Calculated properties

When CsRbSn$_{2}$F$_{6}$ in #6 (keeping the CsRbGe$_{2}$F$_{6}$ lattice) is calculated with PET-MAD-S 1.6 (machine-learned potential), the lowest Γ-point phonon frequency excluding acoustic modes (imaginary reported as negative) is 43.79 1/cm. We ran HSE06 on Na$_{2}$InGaTe$_{4}$ in #121 and found that its lowest Γ-point phonon frequency excluding acoustic modes (imaginary reported as negative) is 40.72 1/cm. We ran r2SCAN+D3(BJ)-ATM on K$_{2}$YO$_{6}$I in #225 and found that its lowest Γ-point phonon frequency excluding acoustic modes (imaginary reported as negative) is 104.8 1/cm, its orientationally averaged electronic relative permittivity ε$_{r}$,∞ is 3.414, its polarization-averaged long-wavelength refractive index is 1.848 and its double refraction (n$_{e}$ − n$_{o}$) is 0.000. When BaSrCaFeO$_{5}$ in #44 (pressurized to 2 GPa) is calculated with PET-OMat-S (machine-learned potential), the lowest Γ-point phonon frequency excluding acoustic modes (imaginary reported as negative) is 78.64 1/cm. When ZrV2S2Se4 in C2 is calculated with rVV10, the lowest Γ-point phonon frequency excluding acoustic modes (imaginary reported as negative) is 82.30 1/cm. When Ba$_{5}$AsP$_{7}$ in #8 is calculated with PBEsol, the lowest Γ-point phonon frequency excluding acoustic modes (imaginary reported as negative) is 27.25 1/cm. We ran PBEsol on Mg$_{2}$PbS$_{3}$ in #164 (ε$_{biax}$ = +2% in the (0001) plane) and found that its lowest Γ-point phonon frequency excluding acoustic modes (imaginary reported as negative) is 70.21 1/cm, its κ$_{l}$,avg (300 K) is 2.003 W/(m K), its lattice thermal conductivity perpendicular to the c axis at 300 K is 2.084 W/(m K), its lattice thermal conductivity κ$_{L}$ along c at 300 K is 1.840 W/(m K) and its orientation-averaged phonon thermal conductivity at 300 K for isotopically pure material is 2.014 W/(m K). We ran HSE06 on AuO in #131 and found that its lowest Γ-point phonon frequency excluding acoustic modes (imaginary reported as negative) is 108.1 1/cm. When Ca$_{3}$Ga$_{2}$O$_{6}$ in #139 (pressurized to 6 GPa) is calculated with r2SCAN+D3(BJ)-ATM, the lowest Γ-point phonon frequency excluding acoustic modes (imaginary reported as negative) is 100.7 1/cm, the orientationally averaged electronic relative permittivity ε$_{r}$,∞ is 3.701, the polarization-averaged long-wavelength refractive index is 1.924 and the double refraction (n$_{e}$ − n$_{o}$) is -0.033. We ran r²SCAN on anhydrite (CaSO4) in Cmcm (-0.8% uniaxial strain along [100]) and found that its lowest Γ-point phonon frequency excluding acoustic modes (imaginary reported as negative) is 61.71 1/cm, its κ$_{l}$,avg (300 K) is 5.952 W/(m K) and its orientation-averaged phonon thermal conductivity at 300 K for isotopically pure material is 6.000 W/(m K). Experimentally, unstrained CaSO4 (anhydrite, Cmcm) has a thermal conductivity of 4.76 W/(m K) (polycrystal, 298 K). When Zn4Ag3 in I4/mmm is calculated with PET-OMat-S (machine-learned potential), the lowest Γ-point phonon frequency excluding acoustic modes (imaginary reported as negative) is 46.61 1/cm. When Pb3CdSSe3 in Imm2 (-1% biaxial strain in the (001) plane) is calculated with r2SCAN+rVV10, the lowest Γ-point phonon frequency excluding acoustic modes (imaginary reported as negative) is 29.93 1/cm. We ran r²SCAN on La$_{2}$AgIn$_{3}$ in #156 (pressurized to 6 GPa) and found that its lowest Γ-point phonon frequency excluding acoustic modes (imaginary reported as negative) is 85.93 1/cm. We ran r²SCAN on Ta$_{2}$Nb$_{3}$V in #166 and found that its lowest Γ-point phonon frequency excluding acoustic modes (imaginary reported as negative) is 131.2 1/cm. When ZnSe in #225 (ε$_{biax}$ = +1% in the (001) plane) is calculated with HSE06, the lowest Γ-point phonon frequency excluding acoustic modes (imaginary reported as negative) is -48.83 1/cm. We ran r²SCAN on Cs$_{3}$RbCu$_{2}$P$_{2}$ in #6 (ε$_{biax}$ = -1.2% in the (100) plane) and found that its lowest Γ-point phonon frequency excluding acoustic modes (imaginary reported as negative) is 37.68 1/cm. When CsGaSe$_{2}$ in #15 is calculated with r²SCAN, the lowest Γ-point phonon frequency excluding acoustic modes (imaginary reported as negative) is 26.25 1/cm, the orientationally averaged electronic relative permittivity ε$_{r}$,∞ is 3.986 and the polarization-averaged long-wavelength refractive index is 1.996. We ran LDA on MgPtSi in P4/nmm and found that its lowest Γ-point phonon frequency excluding acoustic modes (imaginary reported as negative) is 32.01 1/cm. When KMnSe$_{2}$ in #119 is calculated with PET-OMat-S (machine-learned potential), the lowest Γ-point phonon frequency excluding acoustic modes (imaginary reported as negative) is 58.45 1/cm. When ZrSnSe$_{3}$Te in #156 (keeping the ZrPtSe$_{3}$Te lattice) is calculated with r2SCAN+rVV10, the lowest Γ-point phonon frequency excluding acoustic modes (imaginary reported as negative) is 34.28 1/cm. When CsMgBeBr$_{5}$ in #1 is calculated with r²SCAN, the lowest Γ-point phonon frequency excluding acoustic modes (imaginary reported as negative) is 32.02 1/cm. When Rb$_{2}$LiIrBr$_{6}$ in #164 (ε$_{biax}$ = +1.2% in the (11-20) plane) is calculated with PBEsol, the lowest Γ-point phonon frequency excluding acoustic modes (imaginary reported as negative) is 21.16 1/cm, the orientationally averaged electronic relative permittivity ε$_{r}$,∞ is 3.536 and the polarization-averaged long-wavelength refractive index is 1.881. We ran Stillinger-Weber (force field) on Hg6SSe5 in P3m1 and found that its lowest Γ-point phonon frequency excluding acoustic modes (imaginary reported as negative) is 22.39 1/cm. When LiNbO3-type MgTiO3 in R3c (-1% uniaxial strain along [11-20]) is calculated with r²SCAN, the lowest Γ-point phonon frequency excluding acoustic modes (imaginary reported as negative) is 251.1 1/cm, the orientationally averaged electronic relative permittivity ε$_{r}$,∞ is 4.690 and the polarization-averaged long-wavelength refractive index is 2.166. As measured, unstrained MgTiO3 (geikielite (hexagonal), R-3) has a refractive index of 2.19 (mean index). When TiPtAl in #194 (+1.2% [11-20] uniaxial strain) is calculated with PBEsol, the lowest Γ-point phonon frequency excluding acoustic modes (imaginary reported as negative) is 77.55 1/cm. We ran PBEsol on Bi3Sb2Te in P-3m1 and found that its lowest Γ-point phonon frequency excluding acoustic modes (imaginary reported as negative) is 40.35 1/cm. We ran r²SCAN on defect stannite ZnIn$_{2}$Se$_{4}$ in #121 and found that its lowest Γ-point phonon frequency excluding acoustic modes (imaginary reported as negative) is 65.34 1/cm, its κ$_{l}$,avg (300 K) is 5.578 W/(m K), its lattice thermal conductivity perpendicular to the c axis at 300 K is 5.546 W/(m K), its lattice thermal conductivity κ$_{L}$ along c at 300 K is 5.640 W/(m K) and its orientation-averaged phonon thermal conductivity at 300 K for isotopically pure material is 5.677 W/(m K). When Ga2Se2Te in R-3m is calculated with LDA, the lowest Γ-point phonon frequency excluding acoustic modes (imaginary reported as negative) is -29.74 1/cm. We ran PBEsol on Cr$_{8}$Al$_{3}$C in #89 and found that its lowest Γ-point phonon frequency excluding acoustic modes (imaginary reported as negative) is 79.57 1/cm. When HfO2 in P42/nmc (-1% uniaxial strain along [110]) is calculated with r²SCAN, the lowest Γ-point phonon frequency excluding acoustic modes (imaginary reported as negative) is 66.93 1/cm, the orientationally averaged electronic relative permittivity ε$_{r}$,∞ is 4.727, the κ$_{l}$,avg (300 K) is 4.350 W/(m K), the lattice thermal conductivity perpendicular to the c axis at 300 K is 4.737 W/(m K), the lattice thermal conductivity κ$_{L}$ along c at 300 K is 3.575 W/(m K) and the orientation-averaged phonon thermal conductivity at 300 K for isotopically pure material is 4.353 W/(m K). When unstrained HfO2 (monoclinic, P21/c) is measured, the thermal conductivity is 1.14 W/(m K). When unstrained HfO2 (phase not stated) is measured, the electronic permittivity is 4 (refractive index squared), the thermal conductivity is 1.14 W/(m K) (298 to 698 K) and the thermal conductivity is 1.7 W/(m K). When Ni2PtCo in P4/mmm is calculated with r²SCAN, the lowest Γ-point phonon frequency excluding acoustic modes (imaginary reported as negative) is 151.6 1/cm. We ran r2SCAN+rVV10 on Ag$_{2}$WSe$_{4}$ in #121 and found that its lowest Γ-point phonon frequency excluding acoustic modes (imaginary reported as negative) is 42.15 1/cm.